Calculations on barium rhodium silicide (BaRh₂Si) in R-3m with r²SCAN yield a resistivity at 300 K of 25 μΩ cm.